Within r2SCAN meta-GGA, an O vacancy with added H and F near the interface of monoclinic HfO2(001) on amorphous SiO2 (0.2 Å into the monoclinic HfO2 from interface 1) (remark: one site in one model; not checked against measurements) is found to have a binding energy (positive if bound) relative to a free H atom and a free F atom (charge +1 before and after) of 7.79 eV, a binding energy (positive if bound) relative to a free H atom and a free F atom (charge 0 before and after) of 8.91 eV and a binding energy (positive if bound) relative to a free H atom and a free F atom (Fermi level at the CBM of monoclinic HfO2) of 8.92 eV.